Simulation summary

## Na$_2$Al(CO$_3$)(PO$_4$) (P2$_1$/m, monoclinic)
r2SCAN meta-GGA results
Bader volume averaged over Na sites: 8.6 Å3
Bader volume averaged over Al sites: 3.2 Å3
Bader volume averaged over C sites: 3.4 Å3
Bader volume averaged over P sites: 2.7 Å3
Bader volume averaged over O sites: 16.1 Å3

## Sm3Re2O9 (P-1)
r2SCAN meta-GGA results
Bader volume averaged over Sm sites: 14.9 Å3
Bader volume averaged over Re sites: 11.4 Å3
Bader volume averaged over O sites: 12.6 Å3

## intermetallic Mg$_3$Pd$_2$Al (Fd$\bar{3}$m, cubic)
r2SCAN meta-GGA results
Bader volume averaged over Mg sites: 7.6 Å3
Bader volume averaged over Pd sites: 35.6 Å3
Bader volume averaged over Al sites: 9.6 Å3

## Zr$_5$Sn$_2$Ge$_2$ (zirconium tin germanide) (Cmce, orthorhombic)
r2SCAN meta-GGA results
Bader volume averaged over Zr sites: 16.5 Å3
Bader volume averaged over Sn sites: 31.8 Å3
Bader volume averaged over Ge sites: 23.5 Å3

## C$_{12}$H$_{17}$PS$_3$ (P2$_1$, monoclinic)
r²SCAN+rVV10 results
Bader volume averaged over C sites: 10.7 Å3
Bader volume averaged over H sites: 6.3 Å3
Bader volume averaged over P sites: 6.9 Å3
Bader volume averaged over S sites: 28.8 Å3

## ZnAu$_2$GeTe$_4$ (I$\bar{4}$2m, tetragonal)
r²SCAN+rVV10 results
Bader volume averaged over Zn sites: 17.7 Å3
Bader volume averaged over Au sites: 28.6 Å3
Bader volume averaged over Ge sites: 21.7 Å3
Bader volume averaged over Te sites: 35.0 Å3

## intermetallic CsNa$_2$Bi (Pmmn, orthorhombic)
r²SCAN+rVV10 results
Bader volume averaged over Cs sites: 49.4 Å3
Bader volume averaged over Na sites: 13.5 Å3
Bader volume averaged over Bi sites: 83.1 Å3

## intermetallic LiAu$_5$ (Cmmm, orthorhombic)
r2SCAN meta-GGA results
Bader volume averaged over Li sites: 3.3 Å3
Bader volume averaged over Au sites: 19.4 Å3

## intermetallic Ca$_3$Cu$_8$Zn (R3m, rhombohedral)
r2SCAN meta-GGA results
Bader volume averaged over Ca sites: 13.0 Å3
Bader volume averaged over Cu sites: 16.7 Å3
Bader volume averaged over Zn sites: 17.7 Å3

## intermetallic Ca$_2$Au$_6$Zn$_3$ (R$\bar{3}$c, rhombohedral)
r2SCAN meta-GGA results
Bader volume averaged over Ca sites: 14.0 Å3
Bader volume averaged over Au sites: 24.6 Å3
Bader volume averaged over Zn sites: 13.2 Å3

## K$_3$AuCl$_6$ (potassium gold chloride) (P2$_1$/c, monoclinic)
r²SCAN+rVV10 results
Bader volume averaged over K sites: 21.3 Å3
Bader volume averaged over Au sites: 18.8 Å3
Bader volume averaged over Cl sites: 32.3 Å3

## intermetallic SrScNi$_{10}$ (Pmmm, orthorhombic)
r2SCAN meta-GGA results
Bader volume averaged over Sr sites: 15.9 Å3
Bader volume averaged over Sc sites: 10.8 Å3
Bader volume averaged over Ni sites: 13.3 Å3

## Ni$_2$IrSi (nickel iridium silicide) (Fmmm, orthorhombic)
r2SCAN meta-GGA results
Bader volume averaged over Ni sites: 10.2 Å3
Bader volume averaged over Ir sites: 17.0 Å3
Bader volume averaged over Si sites: 9.2 Å3

## RbTl$_2$BiF$_6$ (rubidium thallium bismuth fluoride) (P2$_1$/c, monoclinic)
r2SCAN meta-GGA results
Bader volume averaged over Rb sites: 26.5 Å3
Bader volume averaged over Tl sites: 31.5 Å3
Bader volume averaged over Bi sites: 17.6 Å3
Bader volume averaged over F sites: 17.6 Å3

## intermetallic MnPdZn$_2$ (Fm$\bar{3}$m, cubic)
r2SCAN meta-GGA results
Bader volume averaged over Mn sites: 12.2 Å3
Bader volume averaged over Pd sites: 18.2 Å3
Bader volume averaged over Zn sites: 12.9 Å3

## intermetallic Ta$_3$Rh$_2$Ir (P4/mmm, tetragonal)
r2SCAN meta-GGA results
Bader volume averaged over Ta sites: 13.5 Å3
Bader volume averaged over Rh sites: 17.5 Å3
Bader volume averaged over Ir sites: 18.8 Å3

## Rb$_4$CaF$_6$ (rubidium calcium fluoride) (R$\bar{3}$c, rhombohedral)
r2SCAN meta-GGA results
Bader volume averaged over Rb sites: 26.0 Å3
Bader volume averaged over Ca sites: 11.2 Å3
Bader volume averaged over F sites: 17.3 Å3

## intermetallic TiCuAu$_4$ (Pmmm, orthorhombic)
r2SCAN meta-GGA results
Bader volume averaged over Ti sites: 10.0 Å3
Bader volume averaged over Cu sites: 11.5 Å3
Bader volume averaged over Au sites: 19.2 Å3

## K2TlGa3I6 (C2/m)
r²SCAN+rVV10 results
Bader volume averaged over K sites: 22.3 Å3
Bader volume averaged over Tl sites: 33.8 Å3
Bader volume averaged over Ga sites: 25.3 Å3
Bader volume averaged over I sites: 51.6 Å3

## CsRbMoSe$_4$ (cesium rubidium molybdenum selenide) (P2$_1$/m, monoclinic)
r²SCAN+rVV10 results
Bader volume averaged over Cs sites: 38.1 Å3
Bader volume averaged over Rb sites: 27.7 Å3
Bader volume averaged over Mo sites: 16.4 Å3
Bader volume averaged over Se sites: 39.6 Å3

## C$_{38}$H$_{38}$O$_2$ (P$\bar{1}$, triclinic)
r²SCAN+rVV10 results
Bader volume averaged over C sites: 10.2 Å3
Bader volume averaged over H sites: 6.6 Å3
Bader volume averaged over O sites: 13.8 Å3

## BaAsF (C2/m, monoclinic)
r²SCAN+rVV10 results
Bader volume averaged over Ba sites: 26.7 Å3
Bader volume averaged over As sites: 28.3 Å3
Bader volume averaged over F sites: 17.1 Å3

## intermetallic LaNb$_2$Ru$_2$ (I4/mmm, tetragonal)
r2SCAN meta-GGA results
Bader volume averaged over La sites: 22.3 Å3
Bader volume averaged over Nb sites: 16.4 Å3
Bader volume averaged over Ru sites: 24.5 Å3

## RbKSnSe$_2$S (P$\bar{1}$, triclinic)
r²SCAN+rVV10 results
Bader volume averaged over Rb sites: 29.6 Å3
Bader volume averaged over K sites: 22.6 Å3
Bader volume averaged over Sn sites: 20.4 Å3
Bader volume averaged over Se sites: 45.1 Å3
Bader volume averaged over S sites: 36.6 Å3